With r2SCAN meta-GGA, we obtain for NaInSn2 (C2221, orthorhombic) a calculated direct gap Eg^dir of 0.62 eV.

Calculations on GdAl2 (P63/mmc, hexagonal) with r2SCAN meta-GGA yield a shear modulus μ of 63 GPa and a Young's modulus of 150 GPa.